interstitial H in amorphous In-Mg oxide (In:Mg = 5:1), mean over sites | HSE06 (remark: a learned potential made the glass; not checked against measurements; the RPA puts such levels lower in energy) | position of the (+1/-1) defect level below the bottom of the conduction band (hydride centres only in the -1 state) -1.30 eV
interstitially incorporated O2 molecule in amorphous indium-gallium oxide (In:Ga molar ratio of 3:1), site bordering a void, where at charge 0 it is a triplet O2 molecule with two O–In bonds, 2.36 Å and 2.50 Å | DD-PBE0 (remark: a learned potential made the glass; not checked against measurements, and a related check on crystals missed; one site in one model; includes a lasting rearrangement of the glass) | (-/2-) charge transition level below the CBM 0.60 eV